When ordered MgS₀.₈Se₀.₂ in #8 is calculated with WC (remark: doubtful), the hole mass (harmonic mean over directions) is 0.954 m_e.

When ordered CsSnCl₁.₅I₁.₅ in #115 is calculated with MACE-MPA-0 (machine-learned potential), the lowest optical phonon at the zone centre (negative if imaginary) is -132.4 cm⁻¹.

We ran GFN1-xTB (tight binding) on ordered Ge₀.₉Si₀.₁ in #160 (+1% uniaxial strain along [11-20]) and found that its energy relative to the unstrained cell is 0.700 meV/atom and its uniaxial stress, positive in tension is 0.901 GPa.

We ran revPBE on a 2D sheet of Bi₂SeTe₂ and found that its ionization energy is 5.44 eV.

When BiCrO3 in R32 is calculated with DFT (PBEsol), the bulk modulus is 153 GPa.

When ordered Ba₀.₅Sr₀.₅Si₂ in #10 (-0.75% biaxial strain in the (010) plane) is calculated with DFT-LDA, the density of states within about 0.2 eV of the Fermi level is 0.277 states/eV per atom, the energy relative to the unstrained cell is 0.947 meV/atom and the mean in-plane stress, positive in tension is -0.896 GPa.

When AgI₂In in #140 (+2% biaxial strain in the (110) plane, other dimensions held) is calculated with HSE06@PBE, the calculated smallest direct gap is 1.481 eV.

We ran PBE+D3(BJ) on Bi₂S₃ in #166 (remark: doubtful) and found that its static permittivity is 51.7. In experiments on Bi2S3 (Pnma), the static permittivity is 100 (single crystal).

We ran DFT (PBE) on FeRhAl2 in Fm-3m and found that its Poisson's ratio (Hill average) is 0.255, its longitudinal speed of sound in a polycrystal is 6.994 km/s, its transverse speed of sound in a polycrystal is 4.011 km/s and its elastic Debye temperature is 567.6 K.

When SnSi7 in P21/m (+1.6% uniaxial strain along [001]) is calculated with MACE-MPA-0 (machine-learned potential), the energy relative to the unstrained cell is 2.121 meV/atom and the uniaxial stress, positive in tension is 1.925 GPa.

When ordered CoGe₀.₂₅Si₀.₇₅ in #146 is calculated with DFT (PBE), the lattice constant a is 6.323 Å, the lattice constant c is 7.804 Å, the density is 7.240 g/cm³ and the mean distance to the nearest neighbour is 2.332 Å.

When Al₂Mo in #123 (+0.75% biaxial strain in the (001) plane) is calculated with PET-OMat-S (machine-learned potential), the energy relative to the unstrained cell is 1.335 meV/atom and the mean in-plane stress, positive in tension is 1.461 GPa.